Computed values

Crystal & Space group & System & Method & Remark & Result \\
\hline
regular As-As bond + O, near the Al$_{2}$O$_{3}$/In$_{0.5}$Ga$_{0.5}$As(001) interface, As-terminated & - & 1.2 Å deep in In$_{0.5}$Ga$_{0.5}$As, interface 1, top As-terminated In$_{0.5}$Ga$_{0.5}$As(001)/Al$_{2}$O$_{3}$ interface & HISS & one site in one model; not checked against measurements & detachment energy of oxygen as a free atom, with the charge state staying at +2 4.99 eV; detachment energy of oxygen as a free atom, with the charge state staying at +1 5.13 eV; binding energy with respect to free atomic oxygen (positive if favorable) for a Fermi level at the In$_{0.5}$Ga$_{0.5}$As valence band edge 5.13 eV \\
aqueous-phase peroxyacetic acid oxidation of the Si-H bond in a SiH(GeH$_{3}$)(OH)-H cluster representing SiGe & - & stepwise oxidative pathway, 1 M etchant, 3 added explicit waters & LC-ωPBE-D3(BJ)/SMD//B3LYP-D4 & this method missed its lab check & ΔG‡ at 25 °C (maximum rise in G from the reactants or any prior minimum) 123.4 kJ mol⁻¹; decadic logarithm of the Eyring–Polanyi rate per bond in s⁻¹ at 25 °C with etchant at 1 mol dm⁻³ -8.8 \\
short-circuited metal-ferroelectric-metal capacitor with (001)-oriented Pca21 ZrO$_{2}$ and RuAl(110) electrodes & - & single-domain film of 8 cation layers, sharp interfaces, RuAl (CsCl structure) strained to the film lattice, P relative to cubic fluorite & TASK on r2SCAN+rVV10 geometries & the same calculation in r2SCAN+rVV10 missed its lab check; includes any change in the interface's bonding & electron barrier change ΔΦ$_{n}$ upon polarization switching (away from the electrode minus toward it) -0.42 eV \\
HfSSe-on-GaSe heterobilayer in the AbbA CbA stacking, HfSSe planes Se-Hf-S bottom to top & - & stacking listed bottom to top, anions in uppercase, layers strained to a common in-plane lattice constant & optB86b-vdW & not checked against measurements & valence band edge E$_{v}$ relative to the vacuum above the top surface -5.873 eV; conduction band minimum relative to the top vacuum level -5.118 eV \\
alpha-quartz silicon dioxide & - & substitutional C impurity at the O site paired with a Na interstitial defect, lowest formation energy configuration for each q & DD-r2SCAN & not checked against measurements & ε(−/0) − E$_{v}$ 6.23 eV; rate of change with pressure of E$_{T}$ − E$_{V}$ for the (0/-1) level 10 meV/GPa; pressure coefficient of E$_{C}$ − ε(0/-1) 119 meV/GPa \\
substitutional Si on a top-layer N site of the TiN(100) surface & - & Si displaced from the lattice site after relaxation & RPBE on rescaled rev-vdW-DF2 geometries & the same calculation in rev-vdW-DF2 missed its lab check on pure metals & energy to substitute Si for N, with Si from Si(s) and N released as gaseous NH$_{3}$ minus 3/2 H$_{2}$ 1.22 eV \\
Ir(111) with no preadsorbed species & - & band of the Ir-C stretch of CH3 bonded to Ir (one mode per cell) at the reacting site before the step Me* + H* → CH4 (earlier: CH4 dissociates at a bond to H), cell covering 1.0 square nanometres & PBEsol & not checked against measurements & IR intensity per cell with the field normal to the surface 0.0 km/mol \\
amorphous indium zinc oxide with an atomic In:Zn ratio of 1:1 & - & In atom (bonded to 5 O; 2.93 Å from the defect) at an O vacancy holding two H (charge +2; as one H on metal and a hydroxyl; the missing O was bonded to 3 In and 1 Zn; nearest metals Zn at 1.8 Å, In at 2.2 Å, In at 2.3 Å, In at 2.8 Å and In at 3.0 Å) & r²SCAN & such values missed their lab check, which had only other elements; a learned potential made the glass & ¹¹⁵In C_Q -77 MHz; electric field gradient asymmetry parameter 0.89 \\
silicon cluster SiH$_{2}$(SiH$_{3}$)-H: Si-H cleavage by aqueous HF$_{2}$⁻ with NH$_{4}$⁺ & - & with 3 extra water molecules treated explicitly, 1 mol L⁻¹ preassembled etchant, via an associative pathway & LC-ωPBE-D3(BJ)/SMD//B3LYP-D4 & this method missed its lab check; the change with temperature is unreliable & log10 of the pseudo-first-order Eyring rate constant per bond in s⁻¹ at 80 °C and 1 mol/L preassociated etchant -0.1 \\
gaseous Al(CF3)Cl & - & name: chloro(trifluoromethyl)aluminium & G0W0@ωB97X-D3(BJ)//ωB97X-D3(BJ) & not checked against measurements & binding energy of occupied level 13 counted down from the HOMO, degenerate levels counted once 19.3 eV; binding energy of occupied level 14 counted down from the HOMO, degenerate levels counted once 19.8 eV; binding energy of occupied level 15 counted down from the HOMO, degenerate levels counted once 23.2 eV; binding energy of occupied level 16 counted down from the HOMO, degenerate levels counted once 25.4 eV; binding energy of occupied level 17 counted down from the HOMO, degenerate levels counted once 37.8 eV; binding energy of occupied level 18 counted down from the HOMO, degenerate levels counted once 40.3 eV \\
Al(CH$_{2}$CHCH$_{2}$)(C$_{2}$H$_{5}$)* on Al-terminated Ni$_{2}$Al$_{3}$(10$\bar{1}$1) & - & - & optB88-vdW//rev-vdW-DF2 & the same calculation in rev-vdW-DF2 missed its lab check & formation energy referenced to solid Al and gas-phase CH$_{4}$ and H$_{2}$ 2.61 eV \\
c-silicon & - & Ge on a lattice site paired with Zn on a lattice site, μ$_{tot}$(q = -1) = 1 μB, μ$_{tot}$(q = -2) = 0 μB & r²SCAN & such values missed their lab check & spectral width of the emission at T = 0 K (e⁻ capture, initial q = -1) 0.11 eV; free-to-bound emission linewidth at 0 K (hole capture in charge state -2) 0.05 eV \\
interstitial oxygen near the interface between amorphous HfO$_{2}$ and the underlying amorphous InGaZnO$_{4}$ & - & z = 5.5 Å into a-HfO$_{2}$ (z = 0 at interface 2), bonding neighbors: q = +2, 2 Hf + 1 O, and q = -2, 3 Hf & HSE06 & one site in one model; the defect moves or rebonds away from this site; this method missed its lab check; includes rebonding & mass-weighted atomic displacement on charge capture or emission, ΔQ (+2/0) 15.8 amu^½ Å \\
initially bare Al(111), then modified (added Br: 3.6 per nm²) & - & recoil ejection of AlBr from the surface, kick along the outward normal to the group AlBr as a whole with ligands that it shared with its neighbours, which has 9 Al-Al and 1 Br-Al bonds to the surface and whose Al lies 2.66 Å below the highest atom, 0.83 nm² cell at 0 K, one trajectory after a recoil of 3.212 eV & r2SCAN molecular dynamics & - & perpendicular kinetic energy E$_{⊥}$ of AlBr at 23.01 fs 2.92 eV; perpendicular kinetic energy E$_{⊥}$ of AlBr at 44.76 fs 2.55 eV; perpendicular kinetic energy E$_{⊥}$ of AlBr at 70.07 fs 2.05 eV; perpendicular kinetic energy E$_{⊥}$ of AlBr at 97.34 fs 1.43 eV; perpendicular kinetic energy E$_{⊥}$ of AlBr at 132.4 fs 0.81 eV; perpendicular kinetic energy E$_{⊥}$ of AlBr at 183.05 fs 0.34 eV \\
c-boron nitride & - & substitutional C impurity at the B site paired with a N monovacancy, defect charge +1, point group C3v & PBEsol at r2SCAN's lattice & - & average distance between the defect C atom and 3 neighboring N atoms 1.476 Å \\
HfAl$_{2}$O$_{5}$ (amorphous) & - & reaction Hf-O + H2 → Hf-H + H-O of one molecule with one Hf-O bond, reaction at one typical 2 Å bond, where the attacked Hf has 7 O ligands and the departing O binds 1 Al and 2 Hf at 103° and 121° to that bond & PBE0-D3(BJ) on r2SCAN+rVV10 geometries & the same calculation in r2SCAN+rVV10 missed its lab check on reaction energies; a learned potential made the glass; the search is unsure in glasses with a metal; the attacked bond doesn't fully break & reaction energy relative to the gas-phase molecule and the pristine glass (negative = exothermic) 1.47 eV \\
amorphous indium zinc oxide with an atomic In:Zn ratio of 1:5 & - & In atom (bonded to 6 O; 3.75 Å from the defect) at an O vacancy holding one H (charge -1; as H on metal; the missing O was bonded to 1 In and 3 Zn; nearest metals Zn at 1.7 Å, Zn at 1.9 Å, In at 2.1 Å, Zn at 2.6 Å and Zn at 2.9 Å) & HSE06 on r2SCAN geometries & such values missed their lab check, which had only other elements; a learned potential made the glass; it may ionize in a larger cell; metals trap two of the electrons, and in HSE06 such forms are almost never as stable as charge +1 & ¹¹⁵In C_Q -189 MHz \\
amorphous gallium zinc oxide with an atomic Ga:Zn ratio of 1:1 & - & O atom (neighbours Ga at 1.84 Å (which has 4 O), Zn at 1.90 Å (4 O), Zn at 1.94 Å (4 O)), pristine, quenched model 8, 1 eV broadening, energies calibrated against the measured ZnO peak & r2SCAN with a full core hole & not checked against measurements; a learned potential made the glass & peak absorption cross section at the oxygen K edge (1st peak out of 2) 1.23 Mb; O K-edge XANES peak height (absolute cross section, 2nd of 2 peaks) 0.49 Mb \\
beta-gallia & No. 12 & substitutional Ca impurity at the Ga site paired with a substitutional Zn impurity at the Ga site, net charge -1, electron spin 1/2, host Ga sites with 4 bonds to O averaging 1.84 Å and 6 averaging 2.00 Å, symmetry close to C1 & r2SCAN on HSE06 geometries & - & summed spin population Σρ(Ca) 0.00 electrons; summed spin population Σρ(Ga) -0.01 electrons; summed spin population Σρ(O) 1.00 electrons; summed spin population Σρ(Zn) 0.02 electrons \\
Sn impurity at the (11$\bar{2}$3) symmetric tilt boundary with [1$\bar{1}$00] tilt axis in hexagonal close-packed Ru & - & 1 solute atom per 0.83 nm² & RPBE & only its sign in r2SCAN was checked against measurements & Δ(2γ_int) per solute atom in the Rice-Wang model, solute at its most stable site on either fracture surface (negative = embrittling) -1.64 eV \\
m-zirconium oxide & - & substitutional Nb impurity at the Zr site paired with a substitutional Sr impurity at the Zr site, charge 0, spin 1/2, about C1 symmetry, nucleus: Zr with 7 O at 2.03 to 2.48 Å, 2.04 Å from the atom with the most spin & r2SCAN on HSE06 geometries & this charge is never the stable one; the isotropic part is numerically unsure by about 3 MHz; the isotropic part lacks core polarization; in a test radical the isotropic part was over 25% off the all-electron value & a$_{iso}$(⁹¹Zr) 12.2 MHz \\
non-polar orthorhombic (Pbcn) HfO2 with Y on 6.25% of the cation sites and compensating vacancies on 1.56% of the O sites, with the dopants filling adjacent cation planes in turn, normal to the polar phase's c axis & - & unstrained Hf$_{30}$Y$_{2}$O$_{63}$ supercell & HSE06 on r2SCAN+rVV10 geometries & not checked against measurements & theoretical band gap (counting any defect levels) 5.24 eV \\
reactant complex of the gas-phase protolysis Sc(Me-amd)Cp2 + CH3OH → Sc(CH3O)Cp2 + HMe-amd & - & singlet; HMe-amd: N,N'-dimethylacetamidine, Me-amd: N,N'-dimethylacetamidinate & ωB97X-D3(BJ) & - & Sc-N bond length (bond that breaks during the reaction) 2.19 Å; Sc–N Mayer BO (bond cleaved in the reaction) 1.08; H-O bond length (bond that breaks during the reaction) 0.97 Å; H–O Mayer BO (bond cleaved in the reaction) 0.93; r(Sc–O) for the bond made in the reaction 4.38 Å; Sc-O MBO (bond formed on reaction) 0.00 \\
L12 NbRu$_{3}$ & - & - & r2SCAN + spin-orbit coupling + Boltzmann transport & the same calculation in r2SCAN missed its lab check & phonon contribution to the electrical resistivity at 295 K 13.2 uOhm cm; phonon contribution to the electrical resistivity at 373 K 17.1 uOhm cm \\